Simulation summary

| crystal | symmetry | system | theory | remark | result |
|---|---|---|---|---|---|
| PoBiBr | P3m1 | uniaxial [11-20] strain of +1% | PET-MAD-S 1.6+D3(BJ) (machine-learned potential) | - | volume 35.4 Å³/atom |
| Kr | P63/mmc | - | r2SCAN | doubtful | hole mass (harmonic mean over directions) 3.153 m_e |
| C4H3IN2 | Pnma | - | PET-MAD-S 1.6+D3(BJ) (machine-learned potential) | - | volume 13.0 Å³/atom |
| Zn3Hg2STe4 | R3m | - | PET-OMat-S (machine-learned potential) | - | lowest optical phonon at the zone centre (negative if imaginary) 18.64 cm⁻¹ |
| ZnIrBa2O6 | Fm-3m | - | MACE-MPA-0 (machine-learned potential) | without LO-TO splitting | top optical phonon 657 cm-1 |
| carbon diselenide | Pa-3 | - | r2SCAN+rVV10 | - | hole mass (harmonic mean over directions) 1.164 m_e; shear modulus (Hill average) 3.71 GPa; Young's modulus (Hill average) 9.62 GPa; elastic constant C11 11.63 GPa; elastic constant C12 6.07 GPa |
| Ta2AlYO8 | P2 | - | PBEsol | - | mean electron mass 1.99 m_e |
| TiZr3C3 | R3m | - | r2SCAN | - | energy of formation -0.89 eV/atom |